Simulation summary

1. As₂Te₃ (I2₁3, cubic): DFT-r2SCAN shear modulus 1 GPa, elastic modulus 1 GPa
2. VAlFeO₅ (C2/c, monoclinic): r2SCAN+U mean atomic volume 11.6 Å³ per atom
3. ZnV₃N (R3̄m, rhombohedral): DFT-r2SCAN shear modulus 86 GPa, elastic modulus 220 GPa
4. TiO (Pm3̄m, cubic): r2SCAN+U density 4.66 g/cm^3, DOS at EF 0.355 per eV per atom; vs measured: TiO (phase not stated): density 4.95 g/cm³ (cubic)